Simulation summary

Crystal	Symmetry	Case	Method	Result	lab value
Ta2ReMn	Fm-3m	-	r2SCAN+rVV10	bulk modulus 277 GPa	-
intermetallic Nb$_2$Ni (111)	#140	non-spin-polarized	r2SCAN	work function 4.00 eV	-
Ca$_2$Y$_6$SbSe$_7$	#194	-	r2SCAN	calculated band gap 0.00 eV	-
AgZn3	Pmmn	-	r2SCAN	formation energy -0.04 eV per atom	AgZn3 (P63/mmc): formation enthalpy -21.8 kJ/mol (298 K)
intermetallic LaAgCd$_{10}$	#141	-	r2SCAN	lowest optical vibration 16 cm⁻¹; highest vibration at Γ, without the longitudinal shift 165 cm⁻¹; frequency of La in step with its own copies 70 cm⁻¹	-
magnesium vanadium fluoride MgV$_2$F$_6$	#12	-	r2SCAN	shear modulus 21 GPa; Young's modulus 57 GPa	-
iron nickel beryllium boride FeNi$_2$BeB$_2$	#42	(131) slab	r2SCAN	surface energy 2.22 J/m²	-
intermetallic Co$_6$Ni$_9$Ga (10-11)	#166	-	r2SCAN	surface energy 2.29 J/m²	-
lanthanum oxytelluride (La$_2$O$_2$Te)	#139	(105) slab	r2SCAN+rVV10	surface energy 0.93 J/m²	-
intermetallic Ca$_2$Cu$_9$Au	#47	-	r2SCAN	resistivity at 300 K of a square wire 8 nm wide in r2SCAN 11.5 μΩ cm	-
cesium copper cadmium sulfide Cs$_4$Cu$_2$Cd$_5$S$_8$	#5	-	r2SCAN	volume 27.4 Å³ per atom	-
B$_2$AsP	#33	-	r2SCAN	formation energy -0.28 eV per atom	-
sodium indium phosphide NaInP	#12	-	r2SCAN	magnetic moment 0.00 μB per atom	-
palladium tin oxide Pd$_3$SnO$_8$	#3	-	r2SCAN	lattice thermal conductivity along a at 300 K by the Boltzmann equation in r2SCAN 24.26 W/(m K); lattice thermal conductivity along b at 300 K by the Boltzmann equation in r2SCAN 26.13 W/(m K); lattice thermal conductivity along c at 300 K by the Boltzmann equation in r2SCAN 29.36 W/(m K); free path beyond which half of the heat is carried at 300 K by the Boltzmann equation in r2SCAN 149.9 nm; mean lattice thermal conductivity with one isotope of each element at 300 K by the Boltzmann equation in r2SCAN 27.29 W/(m K); share of the heat-carrying phonons' scattering that is by four-phonon collisions at 300 K by the Boltzmann equation in r2SCAN 2.8 %	-
MgBeGeB5	Cmce	-	r2SCAN	formation energy -0.07 eV per atom	-
Sr$_6$TeO$_6$F$_6$	#148	-	r2SCAN	bulk modulus 86 GPa	-
Sr3Sc2Si3O12	Ia-3d	-	r2SCAN	formation energy -3.41 eV per atom	-
ThTeSe$_2$	#11	-	vdW-DF-cx	magnetic moment 0.00 μB per atom	-
gallium (Ga)	#58	-	PBEsol	formation energy 0.06 eV per atom	-
Mg$_3$TaO$_2$N$_2$	#123	-	r2SCAN	magnetic moment 0.00 μB per atom	-
LiCa$_5$BiS$_2$F$_{10}$	#107	-	r2SCAN+rVV10	density 3.93 g/cm³; energy above competing phases 33 meV/atom; cohesive energy 5.12 eV/atom	-
Na$_2$Ga$_3$N$_3$H$_2$	#160	temperature: 300, mass of: Na, mass: 7.0	Boltzmann equation in r2SCAN, with Na's mass set to 7	share of the lattice thermal conductivity that is tunnelling between modes at 300 K by the Boltzmann equation in r2SCAN, with one element's mass changed 0.38 %; share of the heat-carrying phonons' scattering that is by four-phonon collisions at 300 K by the Boltzmann equation in r2SCAN, with one element's mass changed 5.1 %; free path beyond which half of the heat is carried at 300 K by the Boltzmann equation in r2SCAN, with one element's mass changed 71.7 nm; lattice thermal conductivity along a at 300 K by the Boltzmann equation in r2SCAN, with one element's mass changed 46.00 W/(m K); lattice thermal conductivity along b at 300 K by the Boltzmann equation in r2SCAN, with one element's mass changed 46.00 W/(m K); lattice thermal conductivity along c at 300 K by the Boltzmann equation in r2SCAN, with one element's mass changed 3.39 W/(m K)	-
magnesium aluminate spinel	-	-	r2SCAN	density 3.58 g/cm³; energy above competing phases -41 meV/atom; cohesive energy 6.15 eV/atom	density 3581 kg/m³ (spinel), cohesive energy 6.101 eV per atom
zirconium nitride Zr$_3$N$_2$	#166	spin-orbit: if heavy	r2SCAN	phonon-limited resistivity at 300 K along the best direction in r2SCAN, with any correction for spin-orbit coupling 39.41 μΩ cm; ratio of the highest to the lowest resistivity by direction in r2SCAN, with any correction for spin-orbit coupling 1.96; phonon-limited resistivity at 77 K by Ziman's formula in r2SCAN, with any correction for spin-orbit coupling 6.17 μΩ cm; rise of the phonon-limited resistivity with temperature at 300 K in r2SCAN, with any correction for spin-orbit coupling 0.412 % per K; Drude lifetime of the electrons at 300 K in r2SCAN, with any correction for spin-orbit coupling 10.2 fs; plasma energy in r2SCAN, with any correction for spin-orbit coupling 2.86 eV	-